Simulation summary

conversion of adsorbed 1,3-cyclohexadiene into cyclo[CH₂CHCHCHCHCH]* and H* on Rh(111) precovered with 9.9 F/nm², 1.01 nm² cell, chd: 1,3-cyclohexadiene | optB88-vdW//rev-vdW-DF2 (remark: the same calculation in rev-vdW-DF2 missed its lab check on clean surfaces' barriers) | activation energy from the adsorbed reactant 0.12 eV